Calculated properties

SiSnW (Cmcm) / MACE-MPA-0 (machine-learned potential) / shear modulus (VRH average): 100.5 GPa / Young's modulus (Voigt–Reuss–Hill average): 251.4 GPa / Voigt-Reuss-Hill Poisson ratio ν<sub>VRH</sub>: 0.250 / aggregate compressional wave velocity V<sub>P</sub>: 5.186 km/s / S-wave velocity of the polycrystalline material: 2.993 km/s / elastic-constant Debye temperature T<sub>D</sub>: 390.1 K
C<sub>6</sub>Si<sub>5</sub>Sn (P3m1) / PET-MAD-S 1.6 (machine-learned potential) / shear modulus (VRH average): 151.8 GPa / Young's modulus (Voigt–Reuss–Hill average): 362.2 GPa / elastic tensor component C<sub>11</sub>: 419.4 GPa / elastic tensor component C<sub>12</sub>: 107.6 GPa / elastic tensor component C<sub>13</sub>: 59.14 GPa / elastic tensor component C<sub>33</sub>: 480.1 GPa